HSE06 predicts that a (001)-oriented surface of Y₆AuAg₅ (P2/m) (22.8 Å thick film) (remark: doubtful: it includes the strain energy of another functional's geometry) has a surface energy of 1.08 J/m2.
HSE03 gives a (11-20)-oriented surface of Si₅C₃ (P3m1) (4.8 Å thick film) (remark: doubtful: it includes the strain energy of another functional's geometry) a surface energy of 1.61 J/m2.
HSE06 predicts that a (110)-oriented surface of W₅Mo₄ (I4/mmm) (13.3 Å thick film) (remark: doubtful: it includes the strain energy of another functional's geometry) has a surface energy of 3.47 J/m2.
MACE-MPA-0 (machine-learned potential) gives a (010)-oriented surface of Cu₇Zn₂Ga₂ (Imm2) (10.8 Å thick film) a surface energy of 1.10 J/m2.
HISS gives a (100)-oriented surface of Sr₂Sc₂Bi₂S (I4/mmm) (7.3 Å thick film) (remark: doubtful: it includes the strain energy of another functional's geometry) a surface energy of 0.59 J/m2.
r²SCAN gives a (010)-oriented surface of Ba₃Sr₂Pd (Immm) (9.3 Å thick film) a surface energy of 0.35 J/m2.
GGA-PBEsol gives a (10-10)-oriented surface of VGaO₃ (P6₃/mmc) (5.5 Å thick film) a surface energy of 0.87 J/m2.
HSE12s gives a (001)-oriented surface of simple cubic polonium (9.9 Å thick film) (remark: doubtful: it includes the strain energy of another functional's geometry) a surface energy of 0.15 J/m2.
HSE06 predicts that a (110)-oriented surface of BaCaAu₂ (P4/mmm) (10.6 Å thick film) (remark: doubtful: it includes the strain energy of another functional's geometry) has a surface energy of 0.49 J/m2.
HISS predicts that a (11-20)-oriented surface of Hf₃C₂ (R-3m) (9.8 Å thick film) (remark: doubtful: it includes the strain energy of another functional's geometry) has a surface energy of 3.13 J/m2.
SG4 predicts that a (10-10)-oriented surface of Y₃PtGa₃Sn₂ (P-62m) (6.3 Å thick film) (remark: doubtful: it includes the strain energy of another functional's geometry) has a surface energy of 1.01 J/m2.
PET-OMAD-S (machine-learned potential) predicts that a (110)-oriented surface of Pd₈In (I4/mmm) (11.8 Å thick film) has a surface energy of 1.76 J/m2.